First-principles data

N vacancy close to the GaN(0001)/Al2SiO5 interface (in GaN, 6.1 Å from interface 2 (GaN (000-1), N face, against Al2SiO5), 4 Ga neighbours) was studied in DFT (r2SCAN) (remark: one site in one model; a metastable level in HSE06; the same calculation in HSE06 missed its lab check), where its thermodynamic charge-state transition energy (+2/+1) from the valence band top of GaN equals 0.22 eV.